crystal, system, functional, remark, ¹⁷O C_Q [MHz]
a-InGaZnO4 cooled at a rate of 270 × 10¹² K/s, "O atom (bonded to 1 In and 2 Ga; 2.32 Å from the defect) at an O vacancy holding one H (charge +1; as H on metal; the missing O was bonded to 1 In, 1 Ga and 2 Zn; nearest metals Ga at 1.9 Å, Zn at 2.0 Å, In at 2.1 Å, Zn at 2.6 Å and Ga at 3.5 Å)", LAK on r2SCAN geometries, such values missed their lab check; a learned potential made the glass, 5.15